Computed values

- PaFe₂B₆ (Immm): r2SCAN number of electrons in occupied 6d states per Pa atom 2.6, band center ε_6d − EF of occupied Pa states -5.10 eV, number of electrons in occupied 5f states per Pa atom 1.9, band center ε_5f − EF of occupied Pa states -1.73 eV, number of electrons in occupied 3d states per Fe atom 6.7, band center ε_3d − EF of occupied Fe states -3.06 eV